| crystal | space group | functional | reflectivity at 450 nm [%] | reflectivity at 550 nm [%] | reflectivity at 633 nm [%] | reflectivity at 650 nm [%] |
|---|---|---|---|---|---|---|
| tetragonal Sc-V-Sn compound ScVSn | #129 | r2SCAN | 47 | 42 | 53 | 54 |
| YIrPtSi2 | P4/nmm | r2SCAN | 44 | 48 | 46 | 46 |
| LaIrPtSn2 | P4/nmm | r2SCAN | 39 | 44 | 52 | 54 |
| SrLaPd2Sb2 | P63/mmc | r2SCAN+rVV10 | 39 | 41 | 43 | 43 |
| CaAg4In4 | I4/m | r2SCAN | 76 | 76 | 72 | 72 |
| rhombohedral lanthanum palladium boride (La3Pd7B2) | #166 | r2SCAN | 48 | 50 | 54 | 54 |
| Pd6AgGa | P4/mmm | r2SCAN | 58 | 62 | 64 | 64 |
| tetragonal Y-Hf-Ga compound YHfGa6 | #123 | r2SCAN | 67 | 63 | 64 | 64 |